DFT results

1. monoclinic hafnium oxide [No. 14], complex of Nb substituting for Hf and Sc substituting for Hf (Nb_Hf–Sc_Hf), charge -1, spin 1/2, about C1 symmetry, nucleus: Nb with 7 O at 1.96 to 2.28 Å, part of the defect and with the most spin: r2SCAN on HSE06 geometries (remark: transition-metal guests' couplings missed their lab check; much of the isotropic part may be the PAW potential's error; the PAW potential put a test molecule's isotropic part far off; the orbital term is left out, and may be large; in a test radical the isotropic part was over 25% off the all-electron value) ⁹³Nb Fermi contact hyperfine coupling a_iso -268 MHz
2. baddeleyite (zirconia), complex of Nb substituting for Zr and Si substituting for Zr (Nb_Zr–Si_Zr), charge 0, spin 1/2, about C1 symmetry, nucleus: Nb with 7 O at 2.00 to 2.51 Å, part of the defect and with the most spin: r2SCAN on HSE06 geometries (remark: transition-metal guests' couplings missed their lab check; much of the isotropic part may be the PAW potential's error; the PAW potential put a test molecule's isotropic part far off; the orbital term is left out, and may be large; in a test radical the isotropic part was over 25% off the all-electron value) ⁹³Nb Fermi contact hyperfine coupling a_iso -271 MHz
3. rutile SnO2 [P42/mnm], Nb on Sn's site next to Zn on Sn's site, charge 0, spin 1/2, about Cs symmetry, nucleus: Nb with 6 O at 1.84 to 2.10 Å, part of the defect, 4.91 Å from the atom with the most spin: PBEsol on HSE06 geometries (remark: transition-metal guests' couplings missed their lab check) ⁹³Nb Fermi contact hyperfine coupling a_iso -0.76 MHz, anisotropic hyperfine constant b of ⁹³Nb (A∥ = a + 2b) 0.09 MHz